DFT results

[r²SCAN] Al₃CoNiPtZr₃ in P3, neutral aluminum vacancy defect, 27-atom supercell: mean outward NN displacement Δr around the defect = -0.031 angstrom, displacement d_max of the most displaced host atom = 0.244 angstrom
[PBEsol] CrIrPt2 in P4/mmm, neutral Ir vacancy, 32-atom cell: mean outward NN displacement Δr around the defect = -0.022 angstrom, displacement d_max of the most displaced host atom = 0.048 angstrom
[r²SCAN] Ni₂PdS₄ in I4₁/amd, neutral nickel-on-palladium antisite, 28-atom supercell: mean outward NN displacement Δr around the defect = -0.117 angstrom, displacement d_max of the most displaced host atom = 0.120 angstrom
[r²SCAN] Co₂FePt in P4/mmm, neutral cobalt-on-iron antisite, 32-atom supercell: mean outward NN displacement Δr around the defect = -0.020 angstrom, displacement d_max of the most displaced host atom = 0.043 angstrom
[r²SCAN] CuI₃ in P1̄, neutral iodine vacancy defect (site 2 of 3), 32-atom supercell: mean outward NN displacement Δr around the defect = 0.371 angstrom, displacement d_max of the most displaced host atom = 0.497 angstrom
[r²SCAN] SnGeSeTe in P3m1, neutral Te vacancy (site 1 of 3), 48-atom cell: mean outward NN displacement Δr around the defect = -0.162 angstrom, displacement d_max of the most displaced host atom = 0.277 angstrom
[r²SCAN] B₆Fe₃Ni₂₀ in Fm3̄m, neutral boron vacancy defect, 29-atom supercell: mean outward NN displacement Δr around the defect = -0.019 angstrom, displacement d_max of the most displaced host atom = 0.045 angstrom
[PBEsol] CdRbTbTe₃ in Cmcm, neutral tellurium vacancy defect (4-fold site), 36-atom supercell (remark: not the ground state): mean outward NN displacement Δr around the defect = -0.274 angstrom, displacement d_max of the most displaced host atom = 0.757 angstrom
[r²SCAN] Nb₂Pd₉Y in I4/mmm, neutral yttrium-on-palladium antisite (site 3 of 4), 24-atom supercell: mean outward NN displacement Δr around the defect = 0.042 angstrom, displacement d_max of the most displaced host atom = 0.094 angstrom
[r²SCAN] Zr12In3Ga in P4/mmm, neutral Zr-on-In antisite (site 1 of 2), 32-atom cell: mean outward NN displacement Δr around the defect = 0.000 angstrom, displacement d_max of the most displaced host atom = 0.044 angstrom
[r²SCAN] As₃Ir₆SiSr in P6̄m2, neutral arsenic vacancy defect, 33-atom supercell: mean outward NN displacement Δr around the defect = 0.011 angstrom, displacement d_max of the most displaced host atom = 0.189 angstrom
[PBEsol] Ti4CrCN4 in C2/m, neutral N vacancy (next to 1 Cr and 5 Ti), 30-atom cell (remark: not the ground state): mean outward NN displacement Δr around the defect = 0.088 angstrom, displacement d_max of the most displaced host atom = 0.107 angstrom
[r²SCAN] Mn₈Nb₃W in P3m1, neutral manganese vacancy defect (site 3 of 4), 36-atom supercell: mean outward NN displacement Δr around the defect = -0.074 angstrom, displacement d_max of the most displaced host atom = 0.088 angstrom
[r²SCAN] AsNOTh₂ in P3m1, neutral thorium vacancy defect (next to 3 N and 1 O), 30-atom supercell: mean outward NN displacement Δr around the defect = 0.382 angstrom, displacement d_max of the most displaced host atom = 0.454 angstrom
[r²SCAN] Ba2IrPtGe in P4/nmm, neutral Ir vacancy, 30-atom cell: mean outward NN displacement Δr around the defect = -0.164 angstrom, displacement d_max of the most displaced host atom = 0.207 angstrom
[r²SCAN] Ru₅Ta in C2/c, neutral tantalum-on-ruthenium antisite (next to 10 Ru and 2 Ta), 36-atom supercell: mean outward NN displacement Δr around the defect = 0.043 angstrom, displacement d_max of the most displaced host atom = 0.137 angstrom
[r²SCAN] ScGaAl6N8 in Pm, neutral N vacancy (site 4 of 8), 32-atom cell: mean outward NN displacement Δr around the defect = -0.058 angstrom, displacement d_max of the most displaced host atom = 0.141 angstrom
[r²SCAN] Co₂CuTa in P4/mmm, neutral cobalt vacancy defect, 32-atom supercell: mean outward NN displacement Δr around the defect = -0.010 angstrom, displacement d_max of the most displaced host atom = 0.052 angstrom
[r²SCAN] In4NPAs2 in P-42m, neutral N vacancy, 32-atom cell: mean outward NN displacement Δr around the defect = 0.150 angstrom, displacement d_max of the most displaced host atom = 0.165 angstrom
[r²SCAN] Au₇GaSb₂Sn₂ in I4/mmm, neutral gallium-on-antimony antisite, 24-atom supercell: mean outward NN displacement Δr around the defect = -0.013 angstrom, displacement d_max of the most displaced host atom = 0.073 angstrom
[r2SCAN+D3(BJ)] HfSnS2Te2 in P3m1, neutral S vacancy (next to 3 Hf), 24-atom cell: mean outward NN displacement Δr around the defect = 0.052 angstrom, displacement d_max of the most displaced host atom = 0.053 angstrom
[r²SCAN] Sc₄Si₃ in I4̄3d, neutral silicon vacancy defect, 28-atom supercell: mean outward NN displacement Δr around the defect = 0.052 angstrom, displacement d_max of the most displaced host atom = 0.130 angstrom
[r²SCAN] Ti3Ru2 in P4/mmm, neutral Ti-on-Ru antisite (site 2 of 2), 40-atom cell: mean outward NN displacement Δr around the defect = 0.041 angstrom, displacement d_max of the most displaced host atom = 0.079 angstrom
[r²SCAN] CaCdHP in P6₃mc, neutral phosphorus vacancy defect, 32-atom supercell: mean outward NN displacement Δr around the defect = -0.350 angstrom, displacement d_max of the most displaced host atom = 0.350 angstrom
[r²SCAN] Bi₄SbSc₅ in Immm, neutral bismuth vacancy defect (site 1 of 2), 30-atom supercell: mean outward NN displacement Δr around the defect = 0.039 angstrom, displacement d_max of the most displaced host atom = 0.049 angstrom
[r²SCAN] BrClH₂K₄ in P2/m, neutral hydrogen vacancy defect (site 2 of 2), 32-atom supercell: mean outward NN displacement Δr around the defect = 0.096 angstrom, displacement d_max of the most displaced host atom = 0.113 angstrom
[r²SCAN] Cu₃Ge₄La₂Mn in P4̄m2, neutral lanthanum vacancy defect, 30-atom supercell: mean outward NN displacement Δr around the defect = -0.028 angstrom, displacement d_max of the most displaced host atom = 0.089 angstrom
[r²SCAN] Al₃As₃InSb in C2, neutral arsenic-on-aluminum antisite (next to 2 As and 2 Sb), 48-atom supercell: mean outward NN displacement Δr around the defect = 0.129 angstrom, displacement d_max of the most displaced host atom = 0.207 angstrom
[r²SCAN] PtRh₂V in Ama2, neutral rhodium vacancy defect (next to 2 Pt, 6 Rh and 4 V), 32-atom supercell: mean outward NN displacement Δr around the defect = -0.042 angstrom, displacement d_max of the most displaced host atom = 0.084 angstrom
[r²SCAN] Ga4Al2As5Sb in P1, neutral Al-on-Ga antisite (site 2 of 4), 24-atom cell: mean outward NN displacement Δr around the defect = -0.003 angstrom, displacement d_max of the most displaced host atom = 0.007 angstrom
[r²SCAN] Al₃Cu₃Ti₂ in Pmmm, neutral aluminum vacancy defect (site 2 of 3), 32-atom supercell: mean outward NN displacement Δr around the defect = -0.012 angstrom, displacement d_max of the most displaced host atom = 0.197 angstrom
[r²SCAN] Ag2Cu in P-3m1, neutral Cu vacancy (12-fold site), 36-atom cell: mean outward NN displacement Δr around the defect = -0.038 angstrom, displacement d_max of the most displaced host atom = 0.097 angstrom